Computed values

crystal, case, method, remark, result
clean (0001) surface of ruthenium, "reaction TiCl4 → TiCl3* + Cl* at a full inhibitor layer of (dimethylamino)trimethylsilane (bound by SiMe3(NMe2) → SiC5H14N* + ½ H2; 1.9 per nm²), less one molecule per cell,, supercell area of 1.57 nm²", r²SCAN+rVV10, not checked against measurements, "reaction energy with the products still adsorbed, referenced to the separated reactants -3.26 eV"
bond scission of adsorbed MoO(OH)Br2 that gives MoO2Br2* and H* on molybdenum (321), -, optB88-vdW//rev-vdW-DF2, this method puts whole depositions too far uphill, reaction energy at infinite separation of the adsorbed species -1.05 eV